Calculated properties

formula  case  functional  remark  O K-edge absorption onset shift relative to the same atom without the defect, maximum over 36 sites [eV]  variability (1 SD) of the O K-edge absorption threshold shift across 36 sites [eV]  O K-edge onset shift relative to the same atom without the defect, averaged over the 5 sites bonded to 1 Ga and 1 Zn [eV]  site-matched ΔE0 of the O K edge onset relative to the pristine host, averaged over 4 sites bonded to 2 In [eV]  O K-edge onset shift relative to the same atom without the defect, averaged over the 6 sites bonded to 2 In and 1 Zn [eV]  O K-edge onset shift relative to the same atom without the defect, averaged over the 5 sites bonded to 1 In and 1 Ga [eV]
reduced-density amorphous InGaZnO4 (ρ = 5.24 g cm⁻³)  hydroxyl's O at interstitial H (charge +1)  r2SCAN with half a core hole  such values missed their lab check; a learned potential made the glass; some sites aren't minima in HSE06; some sites include a lasting rearrangement of the glass  2.92  0.35  1.93  2.04  2.19  2.44